## a-C:H network whose H atomic fraction is 36% (represented by C96H54), one CO molecule, one simulation cell's bottleneck, ring of 17 C atoms, centered 1.63 Å from the closest atom of the pristine glass, closest contact O···H = 2.03 Å
r2SCAN+rVV10 results
remark: the glass is a bond-switching model; for the intact gas, which may also react with the glass
length of the hop over the barrier: 5.1 Å
largest net move of an atom of the glass in the hop over the barrier: 0.3 Å
barrier of that single hop from its shallower side (at coarser settings): 0.91 eV
barrier of that single hop from its deeper side (at coarser settings): 1.23 eV

## organosilicate glass (SiCOH) with CH3/Si = 1/3 (Si30C10O55H30 model), one HCl molecule, single-cell bottleneck in a ring containing 13 silicon and 13 oxygen atoms, center-to-nearest-atom distance 1.07 Å in the pristine glass, closest approach 1.76 Å between H and O
r2SCAN+rVV10 results
remark: the glass is a bond-switching model; one of the path's saddles is unconfirmed, so the barrier may be too low; the top is approximate, as no saddle converged
length of the hop over the barrier: 2.9 Å
largest net move of an atom of the glass in the hop over the barrier: 1.9 Å
barrier of that single hop from its shallower side (at coarser settings): 0.01 eV
barrier of that single hop from its deeper side (at coarser settings): 0.54 eV

## sp²-bonded amorphous BN, one He atom, single-cell bottleneck in a ring containing 7 boron and 7 nitrogen atoms, center-to-nearest-atom distance 1.7 Å in the pristine glass, closest approach 2.19 Å between He and N
r2SCAN+rVV10 results
remark: the glass is a bond-switching model
length of the hop over the barrier: 5.1 Å
largest net move of an atom of the glass in the hop over the barrier: 0.1 Å
barrier of that single hop from its shallower side (at coarser settings): 0.54 eV
barrier of that single hop from its deeper side (at coarser settings): 1.06 eV

## a-SiO2 (1 OH per 6 Si, Si36O75H6 supercell), one Ne atom, single-cell bottleneck in a ring containing 7 silicon and 7 oxygen atoms, center-to-nearest-atom distance 2.15 Å in the pristine glass, closest approach 2.52 Å between Ne and O
r2SCAN+rVV10 results
remark: the glass is a bond-switching model
length of the hop over the barrier: 4.3 Å
largest net move of an atom of the glass in the hop over the barrier: 0.2 Å
barrier of that single hop from its shallower side (at coarser settings): 0.15 eV
barrier of that single hop from its deeper side (at coarser settings): 0.35 eV